the gas-phase ion-pair formation e⁻ + SiH2FBr → SiH2Br⁺ + F⁻ + e⁻ / ωB97M-V//ωB97X-D3(BJ) (remark: not checked against measurements) / thermodynamic threshold energy at 0 K 10.88 eV
prereaction complex for the insertion MoO₂Br₂(g) + SiF₂(g) → MoO₂(SiBrF₂)Br(g), S = 0 / ωB97X-D3(BJ) / distance between the Mo and Br atoms whose bond is broken in the reaction 2.37 angstrom / Mayer bond index of the Mo-Br bond that the reaction cleaves 1.14 / r_Mo–Si (bond formed during the reaction) 3.15 angstrom / Mayer bond order for the molybdenum–silicon bond established in the course of the reaction 0.12 / r_Si–Br (bond formed during the reaction) 4.11 angstrom / Mayer bond order for the silicon–bromine bond established in the course of the reaction 0.00
atomic Co adsorbed on Si-terminated CoSi2(111) precovered with 2.7 Co per nm², cell cross-section 1.12 nm^2 / RPBE//rev-vdW-DF2 (remark: the same calculation in rev-vdW-DF2 missed its lab check on clean surfaces) / ΔE_form vs. Co(s) -0.04 eV / ΔE_ads relative to the clean surface (positive = weaker adsorption) 0.34 eV
α-cristobalite SiO2(101) with 4.9 single silanols per nm², band of the O-H stretch of weakly hydrogen-bonded OH bonded to Si (2 modes per cell) at the reacting site before the step Mo(CO)6 → Mo(CO)5* + CO, 1.6 nm² cell / r²SCAN+rVV10 (remark: such values missed their lab check in r2SCAN+rVV10) / intensity-weighted band center in the harmonic approximation 3697 1/cm / ω_harm (D in place of H) 2693 1/cm